| Crystal | Symmetry | Case | Theory | Remark | Result |
|---|---|---|---|---|---|
| orthorhombic YPdAl | - | (001) facet, 7.7 Å slab | HSE03 | - | density of states within about 0.2 eV of the Fermi level 0.677 states/eV per atom |
| wolframite-type InVO4 | P2/c | Ca substituting for In, 1 in 4 | TASK | - | net spin moment of the cell 1 μB; largest spin moment on one atom 0.188 μB |
| tetragonal PtAl2In2Ga | P-4m2, #115 | - | hybrid DFT (HSE06) | - | computed band gap 0.00 eV |
| triclinic Co7Al12 | P-1, #2 | Ga at the Al position (site 4 of 6), on 1 of 24 sublattice sites | DFT (PBEsol) | - | substitution energy 0.21 eV |
| AlB2-type ScB2 | - | (10-11) facet, 12.8 Å slab | DFT (r2SCAN) | - | surface energy 2.44 J/m2 |
| hexagonal TiNbMo2N4 | P-6m2, #187 | (11-20) facet, 5.7 Å slab | DFT (PBEsol) | - | density of states within about 0.2 eV of the Fermi level 0.667 states/eV per atom |
| monoclinic TiV3B4 | Cm, #8 | - | RPA@r²SCAN | - | energy of mixing from VB and TiB in the Cmcm structure -0.106 meV/atom |
| BaLaAgS3 | P21/m | neutral S-on-Ag antisite, 24-atom cell, from the pure elements | PBEsol+D3(BJ) | doubtful: it includes the strain energy of another functional's geometry | formation energy 0.79 eV |
| orthorhombic Sr4MgZn3 | Pmm2, #25 | - | DFT (r2SCAN) | - | lattice constant a 4.701 Å; lattice constant b 4.734 Å; lattice constant c 11.99 Å |
| TiTa2Ru4Al | - | (110) film, about 9 Å thick, with Ga for the outermost Al | DFT (LDA) | - | density of states within about 0.2 eV of the Fermi level 0.554 states/eV per atom |
| monoclinic VSnSSe3 | Pm, #6 | sheet, 2L | DFT (r2SCAN) | - | density of states within about 0.2 eV of the Fermi level 0.341 states/eV per atom |
| tetragonal MoPt3 | I4/mmm, #139 | (100) facet, 3.9 Å slab | DFT (PBEsol) | - | surface energy 2.56 J/m2 |
| Zr2Pt3Se10 | P-3m1 | Cl substituting for Se (site 4 of 5), 1 in 30 | r²SCAN+D3(BJ) | - | density of states within about 0.4 eV of the Fermi level 0.173 states/eV per atom |
| orthorhombic K3AuSn4 | Pmmn, #59 | Sb at the Sn position (site 2 of 2), on 1 of 16 sublattice sites | MS1 | doubtful: it includes the strain energy of another functional's geometry | substitution energy 0.03 eV |
| orthorhombic La4Cu4AsP3 | Imm2, #44 | - | DFT (PBEsol) | - | formation energy -1.02 eV/atom |
| tetragonal V2Co2SiGe | P-4m2, #115 | - | WC | doubtful: it includes the strain energy of another functional's geometry | energy of mixing from VCoSi and VCoGe in the F-43m structure 0.692 meV/atom |
| Pd2Ni | - | (001) film, about 12 Å thick ({110} on the underlying cubic axes), with Rh for the outermost Pd | DFT (PBEsol) | - | work function 4.55 eV |
| tetragonal Ta4WC5 | I4/mmm, #139 | (110) facet, 8.8 Å slab | MS0 | - | density of states within about 0.2 eV of the Fermi level 0.380 states/eV per atom |
| Ta5Mo2 | R-3m | (0001) surface, 13.0 Å film | r²SCAN+SOC | - | computed band gap 0.00 eV |
| orthorhombic Ba2Si | Pnma, #62 | (001) facet, 19.9 Å slab | HSE12s | doubtful: the run may have ended in a false, metastable or unconverged electronic or spin state | electron affinity 1.88 eV |
| tetragonal AgCu2PSe4 | I-42m, #121 | - | SevenNet-l3i5 (machine-learned potential) | - | volume 22.3 Å³/atom |
| orthorhombic PtSi | Pnma | - | WC | - | density of states within about 0.4 eV of the Fermi level 0.255 states/eV per atom |
| Nb5B2As | Fmmm | neutral Nb vacancy (3-fold site), 32-atom cell, from the pure elements | hybrid DFT (HSE06) | doubtful: it includes the strain energy of another functional's geometry | formation energy 4.60 eV |
| monoclinic KCu3Se2 | C2/m, #12 | neutral Se vacancy (6-fold site), 36-atom host supercell | hybrid DFT (HSE06) | - | computed widest gap near the Fermi level 1.465 eV; computed gap between filled and empty levels 1.465 eV |